Calculated properties

* TlGaI4 in P21/c, (100) surface, ending in 2 I over Tl, from the bulk band edges: r²SCAN+rVV10 E_vac − E_CBM 3.62 eV
* Pt3V2S8 (010) surface in Pbam, outermost layer S, subsurface Pt and S, from the bulk band edges: r2SCAN E_vac − E_CBM 5.24 eV
* C7H9Cl4Hg2NO (010) surface in P-1, outermost layer Hg, subsurface Cl, from the bulk band edges: r²SCAN+rVV10 E_vac − E_CBM 4.15 eV
* SrInTaO5 (110) surface in C2/c, outermost layer O, subsurface SrIn, O and O, from the bulk band edges: HSE06 E_vac − E_CBM 2.38 eV